DFT results

Compound  Space group  System  Theory  Remark  Result
ordered Si<sub>0.125</sub>Ge<sub>0.875</sub>  P3m1  Sb on the Ge site (site 5 of 7), 1-in-28 replacement  GFN1-xTB (tight binding)  -  theoretical energy gap between occupied and unoccupied states 0.000 eV
Ge3Si3N8  Pm  C substituting for N (site 1 of 8), 6.25% C  HSEsol  -  theoretical energy gap between occupied and unoccupied states 1.923 eV; total spin moment m<sub>s</sub> of the cell 1 μB; highest spin moment of any atom 0.394 μB
HfPt<sub>3</sub>Se<sub>4</sub>Te<sub>4</sub>  P3  -  r2SCAN+D3(BJ)  -  theoretical energy gap between occupied and unoccupied states 0.000 eV
ordered In<sub>0.8</sub>Ga<sub>0.2</sub>As  Cm  Sn on the In site (site 4 of 4), 1-in-12 replacement  DFT (PBEsol)  -  theoretical energy gap between occupied and unoccupied states 0.000 eV
Al<sub>2</sub>NP  R3m  -  DFT (PBE)  -  theoretical energy gap between occupied and unoccupied states 0.000 eV; theoretical width of the largest electronic gap close to E<sub>F</sub> 0.266 eV
TaNbO5  P21/m  N substituting for O (next to 1 Nb and 1 Ta), 1 in 20  HSEsol  -  theoretical energy gap between occupied and unoccupied states 2.579 eV; total spin moment m<sub>s</sub> of the cell 1 μB; highest spin moment of any atom 0.606 μB
K8LiAlP4  C2/m  Ge substituting for P (8-fold site), 25% Ge  DFT (r2SCAN)  -  theoretical energy gap between occupied and unoccupied states 0.000 eV
ordered In<sub>0.6</sub>Ga<sub>0.2</sub>Al<sub>0.2</sub>As  Cm  neutral antisite In on the As sublattice (next to 3 Al and 1 In), calculated in a cell of 30 atoms  DFT (PBEsol)  -  theoretical energy gap between occupied and unoccupied states 0.000 eV
Ge  R-3m  neutral vacancy, 32-atom simulation cell, +1.6% equibiaxial strain parallel to (111)  mBJ  -  theoretical energy gap between occupied and unoccupied states 0.000 eV
As<sub>3</sub>GaIn<sub>2</sub>  I-4m2  P on the As site (next to 2 Ga and 2 In), 1-in-15 replacement  DFT (PBE)  -  theoretical energy gap between occupied and unoccupied states 0.020 eV
molybdenite (MoS<sub>2</sub>)  P6<sub>3</sub>/mmc  neutral vacancy on the Mo sublattice, calculated in a cell of 24 atoms  hybrid DFT (HSE06)  doubtful: the moment doesn't fit the electron count, so bands are partly filled on this k-mesh  theoretical energy gap between occupied and unoccupied states 0.000 eV; total spin moment m<sub>s</sub> of the cell 1.5 μB; highest spin moment of any atom 0.149 μB
Ag<sub>2</sub>CaGeO<sub>4</sub>  I-42m  N on the O site, 1-in-16 replacement  DFT (PBEsol)  -  theoretical energy gap between occupied and unoccupied states 0.000 eV